{"compound": "neutral Li atom interacting with a neutral S atom in vacuum", "system": "pair energy minus the sum of the isolated-atom energies, lowest state found", "method": "scalar-relativistic CCSD(T)", "remark": "not checked against measurements; less sure, as one determinant describes the pair poorly", "interatomic potential energy U(r) at r = 0.2 Å [eV]": 1198.0}
{"compound": "monoclinic ZrO2", "space_group": "P21/c", "system": "C on O's site next to interstitial H, charge +3, at a 3-fold site of O, C1 symmetry, local vibrational mode: the 2nd highest of 5, a bend or wag of H across its bond to C", "method": "HSE06 at r2SCAN's lattice", "harmonic frequency ω [cm-1]": 1446}
{"compound": "4H-SiC", "system": "nearest-neighbor O_{C}–V_{Si} pair, 4H polytype, charge -1, spin 1/2, on the hexagonal site of C and the quasi-cubic site of Si, about C1 symmetry, nucleus: C with 3 Si at 1.78 to 1.79 Å, 3.37 Å from the atom with the most spin", "method": "HSE06 hybrid DFT", "isotropic ¹³C hyperfine coupling constant [MHz]": 18.6, "dipolar part of the ¹³C hyperfine interaction, (A∥ − A_iso)/2 [MHz]": 6.19, "Voronoi spin population of the atom [electrons]": 0.065, "local s-channel spin population (PAW-sphere projection) [electrons]": 0.004, "p-orbital spin population in the atom's PAW sphere [electrons]": 0.034}
{"compound": "gas-phase reaction GeF3(OH) → GeF3 + OH", "method": "a collision-limit estimate on CCSD(T)//PBE0-D3(BJ)", "remark": "not checked against measurements", "log10 of an upper bound on the high-pressure rate constant in s⁻¹ at 200 °C": -31.4, "log10 of an upper bound on the high-pressure rate constant in s⁻¹ at 300 °C": -22.9, "log10 of an upper bound on the high-pressure rate constant in s⁻¹ at 400 °C": -16.9}
{"compound": "thermal ALD of Ru on Ru(0001) from Ru(EtCp)(dmpd), then HI, then H2", "system": "doses: 10 Pa for 2 s then 100 Pa for 10 s then 100 Pa for 10 s, with 5 s purges, dmpd: 2,4-dimethylpentadienyl", "method": "a mean-field microkinetic model on optB88-vdW//rev-vdW-DF2 (worse than guessing on published processes)", "remark": "this model missed its lab check; the model has no sink for the precursor's carbon, so any that stays limits growth; no growth of Ru, with solid C favoured; that may be false, as this functional puts deposition too far uphill", "net growth per cycle (GPC) of Ru at 100 °C [atoms/nm²]": 0.00, "net growth per cycle (GPC) of Ru at 300 °C [atoms/nm²]": 0.025}
{"compound": "Ta", "space_group": "#229", "system": "freestanding 0.7-nm-thick (110)-oriented thin film, thickness: 3 atomic layers, top-side adsorbate: ordered O at 6.5 atoms/nm², temperature: 300 K, transport direction: [1-1-1]", "method": "r2SCAN meta-GGA", "remark": "not checked against measurements", "G_ball/W (ΔE_F = -0.2 eV) [G₀/nm]": 7.76, "G_ball/W (ΔE_F = -0.1 eV) [G₀/nm]": 8.04, "G_ball/W (ΔE_F = +0.1 eV) [G₀/nm]": 8.37, "G_ball/W (ΔE_F = +0.2 eV) [G₀/nm]": 8.52}
{"compound": "bixbyite In2O3", "space_group": "#206", "system": "O_{i}, global-minimum configuration found for each charge state", "method": "r2SCAN meta-GGA", "remark": "not checked against measurements", "relaxation volume ΔV_rel of the +1 charge state, Fermi energy at the valence band edge [Å³]": 9.3, "relaxation volume ΔV_rel of the +1 charge state, Fermi energy at the conduction band edge [Å³]": 14.7}
{"compound": "bare (110)-oriented molybdenum surface", "system": "surface Mo atom (bonded to 10 Mo, and to Zn of the adsorbate; level with the adsorbate-free surface's top heavy atom; one of 3 alike) beside intact adsorbed ZnEt2, surface coverage 0.89 nm⁻²", "method": "RPBE ΔSCF on r2SCAN+rVV10 geometries", "remark": "its lab check passed, but had no case like this; at best metastable, as a reacted form is lower", "molybdenum 3d5/2 electron binding energy below the Fermi level after calibration against a single experimental peak [eV]": 227.68, "ΔE_B(Mo 3d5/2) relative to the substrate line [eV]": -0.22}